First-principles data

With HSE06, we obtain for a neutral Ti vacancy (site 1 of 2) in Ti2GaGe3 (Amm2) (54-atom cell, from the pure elements) (remark: doubtful: it includes the strain energy of another functional's geometry) an E$_f$ of 3.0 eV. Calculations on Hg substituting for Ag in KAgF4 (I4/mcm) (1 in 4) with r²SCAN+D4 yield a calculated widest gap in the density of states around E$_F$ of 3.120 eV and a calculated occupied-unoccupied gap of 0.962 eV. With rev-vdW-DF2, we obtain for Ni4TeSSe6 (Cm) a heat of formation of -0.3 eV per atom. Calculations on a (010) slab of Sr$_2$SiO$_4$ (distrontium silicate) (Fddd, #70) (5.1 Å slab) with vdW-DF-cx (remark: doubtful: it includes the strain energy of another functional's geometry) yield a specific surface energy of 0.9 J m⁻². With r²SCAN+D3(BJ), we obtain for the (111) surface of Cs2PoAt6 (Fm-3m) (6.9 Å film) a VBM depth below vacuum of 5.7 eV. Calculations on a (001) slab of LaSbO$_4$ (lanthanum orthoantimonate) (C2/c, #15) (6.1 Å slab) with HSE06 yield an electron affinity of 2.9 eV. Calculations on theta-tantalum mononitride (11$\bar{2}$0) (8.8 Å slab) with r²SCAN+rVV10 (remark: doubtful: it includes the strain energy of another functional's geometry) yield a specific surface energy of 3.8 J m⁻². Calculations on a (110) slab of MgY$_2$Ag (approximately 10 Å thick, with Cd on the outermost Ag sites) with HSE06 yield a calculated energy gap of 0.0 eV. With MS2, we obtain for Ti$_3$Si$_2$ (P4/mbm, #127) a density of states within about 0.4 eV of the Fermi energy of 0.769 states/eV per atom. With HSE06, we obtain for Cu$_6$InSn (11$\bar{2}$0) (P$\bar{6}$m2, #187) (5.4 Å slab) a density of states within about 0.2 eV of the Fermi energy of 0.262 states/eV per atom. Calculations on the (11-20) surface of K2PbSnAs2 (P3m1) (6.3 Å film) with rev-vdW-DF2 (remark: doubtful: it includes the strain energy of another functional's geometry) yield a specific surface energy of 0.4 J m⁻². With r2SCAN, we obtain for a Cr substitutional on Fe in Ba$_3$Fe$_2$SnO$_9$ (P4/mmm, #123) (on 1 of 4 sublattice sites) a total spin magnetic moment of the cell of 14 μB. Calculations on orthorhombic KCNS (010) (13.1 Å slab) with PBEsol yield an electron affinity of 1.9 eV. With HSE06, we obtain for Ag$_3$PTe$_4$ (100) (Pmn2$_1$, #31) (8.6 Å slab) an electron affinity of 3.2 eV. Calculations on PbBrI (110) (Pnma, #62) (10.0 Å slab) with LDA (remark: doubtful: it includes the strain energy of another functional's geometry) yield a specific surface energy of 0.3 J m⁻². Calculations on a neutral Te antisite on the Pd site in Pd$_2$Te$_3$ (R$\bar{3}$m, #166) (supercell of 35 atoms, under tellurium-rich conditions) with HSE06 (remark: doubtful: it includes the strain energy of another functional's geometry) yield an E$_f$ of -0.1 eV. With r2SCAN, we obtain for a neutral Ni vacancy (site 1 of 3) in Ni7B3 (P63mc) (40-atom cell) an average outward movement of the atoms coordinating the defect site of -0.109 Å and a largest host-atom relaxation distance of 0.109 Å. Calculations on NiAuSn$_4$ (010) (P2$_1$/c, #14) (12.7 Å slab) with GAM yield a density of states within about 0.2 eV of the Fermi energy of 0.493 states/eV per atom. Calculations on Cr$_2$Fe$_5$ (001) (I4/mmm, #139) (9.6 Å slab) with v2-sregTM yield a magnetic moment of 2.0 Bohr magnetons per atom. Calculations on Co$_2$CuAl$_2$ (Fmmm, #69) with BEEF-vdW yield a density of states within about 0.4 eV of the Fermi energy of 0.715 states/eV per atom, a spin polarization ratio near the Fermi energy of -51.34 % and a maximum local spin moment of 1.213 μB. Calculations on a neutral vacant Al site in MnAlB (C2/m, #12) (36-atom simulation cell, with respect to the elemental phases) with r²SCAN+rVV10 yield an E$_f$ of 2.5 eV. Calculations on Mg$_3$RuPd$_2$Sn$_3$ (10$\bar{1}$0) (P$\bar{6}$2m, #189) (13.1 Å slab) with r2SCAN yield a work function of 4.4 eV. With HSE06, we obtain for a neutral vacant Se site (site 2 of 9) in Pt$_5$Se$_9$Te (P1, #1) (supercell size: 30 atoms) a density of states within about 0.4 eV of the Fermi energy of 0.192 states/eV per atom. Calculations on a neutral La interstitial in La2Ta2O5Se2 (I4/mmm) (33-atom cell, from the pure elements) with PBEsol yield an E$_f$ of -1.5 eV.